DFT results

At the HSE level, V_O with 2 N substituted for 2 adjacent O near the amorphous SiO2/amorphous InGaZnO4 interface (model 2) (3.2 Å deep in a-InGaZnO4, measured from interface 1) (remark: one site in one model; involves a charge at which two N have bonded as N2 or its anion; the defect moves or rebonds away from this site) shows a net spin magnetic moment in charge state +6 of 0.00 μ_B.
At the ωB97X-D3(BJ) level, the gas-phase oxidative addition Ru(PF3)4 + HCl → RuHCl(PF3)4 shows an interatomic distance of the former Cl–H bond in the product of 2.91 Å, a Cl–H Mayer bond order in the product (broken bond) of 0.00, a Ru-Cl distance in the product (new bond) of 2.41 Å, a Mayer's bond order for the new ruthenium-chlorine bond in the reaction product of 0.81, a Ru-H distance in the product (new bond) of 1.62 Å and a Mayer's bond order for the new ruthenium-hydrogen bond in the reaction product of 0.80.